Computed values

HSE06 hybrid DFT gives SrAu₃Sn₃ in Pmmn, No. 59 a density of states within about 0.4 eV of the Fermi level of 0.272 states/eV per atom.

DFT (PBEsol) predicts that Ag6ZnO8 in Fm-3m has a density of states within about 0.4 eV of the Fermi level of 0.458 states/eV per atom.

rMS-RPBEl gives the point defect Ge_{C} (next to 3 Ta and 3 V) in Ta₃V₂C₅ in C2/m, No. 12 (1 in 15) a density of states within about 0.4 eV of the Fermi level of 0.357 states/eV per atom.

DFT (PBEsol) predicts that the point defect Ni_{Pt} in Ca₂Pt₃Sn in R3̄m, No. 166 (1 in 12) has a density of states within about 0.4 eV of the Fermi level of 0.465 states/eV per atom.

HSE06 hybrid DFT predicts that LaPdGa2Al4 in P4/mmm has a density of states within about 0.4 eV of the Fermi level of 0.179 states/eV per atom.

HSE06 hybrid DFT predicts that a neutral Pt vacancy in Sc4PtAu3 in Pmmm (32-atom cell) has a density of states within about 0.4 eV of the Fermi level of 0.483 states/eV per atom.

DFT (PBEsol) gives the point defect Cd_{Pd} in RhPdGa in I4mm, No. 107 (1 in 9) a density of states within about 0.4 eV of the Fermi level of 0.624 states/eV per atom.

r2SCAN meta-GGA predicts that the point defect Cu_{Ni} in VNi₂Al in P4/mmm, No. 123 (1 in 16) has a density of states within about 0.4 eV of the Fermi level of 0.863 states/eV per atom.

HSE06 hybrid DFT gives Ta₃AlB₈ in P6/mmm, No. 191 a density of states within about 0.4 eV of the Fermi level of 0.215 states/eV per atom.

r2SCAN meta-GGA gives the neutral point defect V_{In} in Zr₂TiIn in P4/mmm, No. 123 (32-atom cell) a density of states within about 0.4 eV of the Fermi level of 1.106 states/eV per atom.

rMS-RPBEl predicts that a neutral In-on-Au antisite in Ni2AuIn in P4/mmm (32-atom cell) (remark: doubtful: the average over energy may be far from the value at the Fermi level itself, and can even change the other way) has a density of states within about 0.4 eV of the Fermi level of 0.463 states/eV per atom.

optB86b-vdW gives Nb4AlC3 in P63/mmc a density of states within about 0.4 eV of the Fermi level of 0.318 states/eV per atom.

r2SCAN+SOC gives the neutral point defect V_{Pd} (site 4 of 5) in MgSc₃Pd₁₂ in P4/mmm, No. 123 (32-atom cell) a density of states within about 0.4 eV of the Fermi level of 0.668 states/eV per atom.

DFT (PBEsol) predicts that the point defect Be_{Si} in α-FeSi₂ (1 in 16) has a density of states within about 0.4 eV of the Fermi level of 0.323 states/eV per atom.

r2SCAN+SOC predicts that the point defect Re_{W} in WAs₂ in C2/m, No. 12 (1 in 12) has a density of states within about 0.4 eV of the Fermi level of 0.360 states/eV per atom.

r2SCAN meta-GGA gives the point defect As_{N} (site 1 of 3) in ScHf₅N₅ in P1̄, No. 2 (1 in 15) a density of states within about 0.4 eV of the Fermi level of 0.309 states/eV per atom.

optB86b-vdW predicts that ordered Ba₀.₅Sr₀.₅PtGa in P3̄m1, No. 164 has a density of states within about 0.4 eV of the Fermi level of 0.670 states/eV per atom.

AM05 gives Au5Sn in R32 a density of states within about 0.4 eV of the Fermi level of 0.281 states/eV per atom.

rev-vdW-DF2 predicts that the point defect Ti_{Zr} in ordered Hf₀.₅Zr₀.₅B₂ in P6/mmm, No. 191 (1 in 4) has a density of states within about 0.4 eV of the Fermi level of 0.105 states/eV per atom.

r2SCAN meta-GGA gives the point defect Au_{Pd} (4-fold site) in La₂Pd₃AgP₄ in C222, No. 21 (1 in 9) a density of states within about 0.4 eV of the Fermi level of 0.316 states/eV per atom.

DFT (PBEsol) gives the point defect Zn_{Co} (site 1 of 2) in C14 TaCo₂ (1 in 24) a density of states within about 0.4 eV of the Fermi level of 1.373 states/eV per atom, a spin polarisation near the Fermi level of -5.23 %, a net spin moment of the cell of 4.556 μB and a largest spin moment on one atom of 0.613 μB.

HSE06 hybrid DFT gives ZrTi₆Sb₆ in P6/mmm, No. 191 a density of states within about 0.4 eV of the Fermi level of 0.358 states/eV per atom.

DFT (PBEsol) gives CeFe2Ge2 in I4/mmm (remark: doubtful) a density of states within about 0.4 eV of the Fermi level of 1.722 states/eV per atom.

AM05 gives TaNb14Mo in P4/mmm a density of states within about 0.4 eV of the Fermi level of 1.361 states/eV per atom.